Computed values

compound; space group; system; method; calculated minimum vertical band gap [eV]
W4S3Se4Te; P3m1; at 0.5 GPa; GFN1-xTB (tight binding); 1.459
MoSSe; -; freestanding sheet, strained -1.5% along both in-plane axes; HSE06@PBE; 2.091